Simulation summary

Crystal  Space group  Case  Functional  Result
In2Ga4Se3S3  No. 8  Si_{Ga} center (next to 1 In, 2 S and 1 Se), doped with 12.5% silicon  r2SCAN+D3(BJ)  lattice constant a 19.44 angstrom; lattice parameter b 3.789 angstrom; lattice parameter c 8.276 angstrom; average distance from the dopant site to its 4 nearest neighbors 2.329 angstrom; change in cell volume per atom -0.187 %
TaNi3  No. 59  Ti_{Ta} center, 1 of 8 replaced  DFT-PBE  lattice constant a 4.233 angstrom; lattice parameter b 5.114 angstrom; lattice parameter c 4.551 angstrom; average distance from the dopant site to its 12 nearest neighbors 2.592 angstrom; change in cell volume per atom -0.505 %
mercuric sulfate (HgSO4)  No. 31  In_{Hg} center, doped with 12.5% indium  DFT-PBEsol  lattice constant a 6.649 angstrom; lattice parameter b 4.798 angstrom; lattice parameter c 4.847 angstrom; average distance from the dopant site to its 4 nearest neighbors 2.160 angstrom; change in cell volume per atom 0.331 %
TiMoS2Te2  No. 187  -  rev-vdW-DF2  lattice constant a 3.309 angstrom; lattice parameter c 13.61 angstrom
NaTh3  No. 221  -  DFT-r2SCAN  lattice constant a 5.024 angstrom
HfNbCN  P3m1  -  DFT-PBEsol  lattice constant a 3.100 angstrom; lattice parameter c 5.381 angstrom; crystal density 11.03 g/cm3; mean NN distance 2.220 angstrom; min. internuclear distance 2.196 angstrom
Mo4S3Se5  P3m1  -  PBE+D3(BJ)  lattice constant a 3.229 angstrom; lattice parameter c 25.00 angstrom
γ-germanium nitride  No. 227  In_{Ge} center (4-fold site), 1 of 12 replaced  DFT-PBEsol  lattice constant a 8.336 angstrom; average distance from the dopant site to its 4 nearest neighbors 2.065 angstrom; change in cell volume per atom 3.243 %
Co5Ag2  No. 12  -  DFT-PBE  lattice constant a 4.573 angstrom; lattice parameter b 2.635 angstrom; lattice parameter c 15.19 angstrom; crystal density 9.305 g/cm3; mean NN distance 2.492 angstrom; mean interatomic distance between silver and its 12 nearest neighbouring atoms 2.720 angstrom
Cd2Hg3SeTe4  Imm2  -  DFT-PBEsol  lattice constant a 4.563 angstrom; lattice parameter b 22.76 angstrom; lattice parameter c 6.411 angstrom; crystal density 7.064 g/cm3; mean NN distance 2.754 angstrom; min. internuclear distance 2.672 angstrom
HfTi3Si8  C222  -  DFT-r2SCAN  lattice constant a 4.842 angstrom; lattice parameter b 8.630 angstrom; lattice parameter c 8.329 angstrom
Hf2ZrS3Se3  P3m1  -  PBE+D3(BJ)  lattice constant a 3.675 angstrom; lattice parameter c 17.70 angstrom
ordered Ge1.5Si1.5N4  No. 166  -  DFT-PBEsol  lattice constant a 5.654 angstrom; lattice parameter c 13.84 angstrom
AlBP2  No. 12  -  DFT-PBEsol  lattice constant a 11.88 angstrom; lattice parameter b 3.416 angstrom; lattice parameter c 6.209 angstrom; β angle of the conventional unit cell 99.04 °
Li2RhPtGa4  No. 166  Pd_{Rh} center, +2% biaxial strain in the (0001) plane (cubic {111}), 25% Pd substitution  DFT-PBE  lattice constant a 4.428 angstrom; lattice parameter c 21.09 angstrom; average distance from the dopant site to its 8 nearest neighbors 2.710 angstrom; change in cell volume per atom 0.245 %
ordered In0.2Ga0.8P  No. 44  -  DFT-PBE  lattice constant a 3.952 angstrom; lattice parameter b 19.79 angstrom; lattice parameter c 5.595 angstrom; crystal density 4.163 g/cm3; mean NN distance 2.399 angstrom; min. internuclear distance 2.382 angstrom
Si2GeO6  C2  Sb substituting for Ge, 1 in 4  DFT-PBE  lattice constant a 9.063 angstrom; lattice parameter b 4.992 angstrom; lattice parameter c 5.615 angstrom; average distance from the dopant site to its 4 nearest neighbors 1.986 angstrom; change in cell volume per atom 3.381 %
RuWO5  No. 38  -  DFT-PBEsol  lattice constant a 3.737 angstrom; lattice parameter b 3.899 angstrom; lattice parameter c 12.30 angstrom; crystal density 6.763 g/cm3; mean NN distance 1.880 angstrom; min. internuclear distance 1.793 angstrom
PtHg2GaPb2  R-3m  Al substituting for Ga, 1 in 4  DFT-PBE  lattice constant a 4.731 angstrom; lattice parameter c 24.21 angstrom; average distance from the dopant site to its 8 nearest neighbors 2.909 angstrom; change in cell volume per atom -0.685 %
In8TeSSe6  No. 8  -  r2SCAN+D3(BJ)  lattice constant a 34.69 angstrom; lattice parameter b 4.043 angstrom; lattice parameter c 6.991 angstrom; β angle of the conventional unit cell 101.6 °
Cu3SSe2  No. 63  Cl_{Se} center, 1 of 12 replaced  DFT-PBE  lattice constant a 3.847 angstrom; lattice parameter b 6.923 angstrom; lattice parameter c 17.24 angstrom; average distance from the dopant site to its 4 nearest neighbors 2.548 angstrom; change in cell volume per atom 0.577 %
niobium tetrachloride (NbCl4)  No. 12  Se_{Cl} center (site 1 of 3), 1 of 24 replaced  PBE+D3(BJ)  lattice constant a 11.76 angstrom; lattice parameter b 6.852 angstrom; lattice parameter c 8.191 angstrom; average distance from the dopant site to its 2 nearest neighbors 2.495 angstrom; change in cell volume per atom 0.982 %
In2GaAl3N6  No. 156  S_{N} center (site 4 of 6), 1 of 18 replaced  DFT-r2SCAN  lattice constant a 3.286 angstrom; lattice parameter c 16.30 angstrom; average distance from the dopant site to its 4 nearest neighbors 2.306 angstrom; change in cell volume per atom 3.931 %
tungsten trisulfide (WS3)  No. 221  vanadium incorporated on the W sublattice, 1 of 8 replaced  DFT-r2SCAN  lattice constant a 4.648 angstrom; average distance from the dopant site to its 6 nearest neighbors 2.308 angstrom; change in cell volume per atom -0.675 %